Ga4Al2PSb5 (space group P3m1) (+2.25% uniaxial strain along [1-100], other dimensions held) was studied in r²SCAN, where its ⟨d_NN⟩ equals 2.595 Å, its shortest bond length from Sb to its first coordination sphere equals 2.641 Å and its maximum first-shell bond length around antimony equals 2.694 Å.
cubic calcium titanium tin oxide (Ca2TiSnO6) (space group Fm-3m, No. 225) (in the Pb2TiSnO6 lattice) was studied in r²SCAN, where its ⟨d_NN⟩ equals 2.143 Å and its average nearest-neighbor distance at the 12-coordinate Ca site equals 2.833 Å.
Within HSE06, Mg2HgZnS4 (space group Cm) (+3% biaxial strain in the (010) plane, other dimensions held) is found to have a ⟨d_NN⟩ of 2.460 Å, a shortest bond length from Zn to its first coordination sphere of 2.405 Å and a maximum first-shell bond length around zinc of 2.422 Å.
Within r²SCAN, monoclinic Sn5Si4C3 (space group Pm, No. 6) (in the Ge5Si4C3 lattice) is found to have a ⟨d_NN⟩ of 1.965 Å.
Within PBEsol, FeTlAl (space group I4mm) (on the lattice of FeGeAl) is found to have a ⟨d_NN⟩ of 2.489 Å and an average nearest-neighbor distance at the 10-coordinate Tl site of 2.604 Å.
Within PBEsol, tetragonal HoPo (space group I4/mmm, No. 139) (+3% biaxial strain parallel to (001), zero out-of-plane strain) (remark: doubtful) is found to have a ⟨d_NN⟩ of 3.182 Å, a shortest bond length from Ho to its first coordination sphere of 3.182 Å and a maximum first-shell bond length around holmium of 3.278 Å.
tetragonal intermetallic Gd2AgZn (space group P4/mmm, No. 123) (+2% biaxial strain parallel to (001), zero out-of-plane strain) was studied in PBEsol, where its ⟨d_NN⟩ equals 3.120 Å, its shortest bond length from Zn to its first coordination sphere equals 3.106 Å and its maximum first-shell bond length around zinc equals 3.106 Å.
TiCoCu4 (space group F-43m) (on the lattice of ZrCoCu4) was studied in PBEsol (remark: doubtful), where its ⟨d_NN⟩ equals 2.513 Å and its average nearest-neighbor distance at the 16-coordinate Ti site equals 2.823 Å.